We ran HSE06 hybrid DFT on MnIn4 in Im-3m and found that its density of states within about 0.4 eV of the Fermi level is 0.429 states/eV per atom, its highest zone-centre vibration of the computed cell is 239.2 cm⁻¹ and its largest spin moment on one atom is 4.009 μB.